Simulation summary

3C-SiC [F-43m], Li on Si's site, neutral, 3 unpaired electrons, 1e20 defects/cm³ by r2SCAN + T-matrix and Boltzmann transport (remark: this method missed its lab check; leaves out scattering by the defect's spin or reorientation; may not be converged in the phonon mesh; the change in the bonds probably reaches beyond the atoms calculated) -> 300 K lattice thermal conductivity with phonon MFPs boundary-limited to 20 nm 28.4 W m-1 K-1, 300 K lattice thermal conductivity with phonon MFPs boundary-limited to 100 nm 60.0 W m-1 K-1, 300 K lattice thermal conductivity with phonon MFPs boundary-limited to 1000 nm 107 W m-1 K-1
diamond (carbon), Ce_C, charge state +2, free-carrier scattering neglected, defect concentration 1 × 10²⁰ cm⁻³ by HSE06 (partly with r2SCAN force constants) + T-matrix and Boltzmann transport (remark: the same calculation in r2SCAN missed its lab check on dopants that give free carriers; from a small supercell, whose images affect the defect strongly) -> κ_lat at 300 K with the defects modeled as pure mass disorder 547 W m-1 K-1, lattice thermal conductivity at 300 K with defect scattering from force-constant changes only 869 W m-1 K-1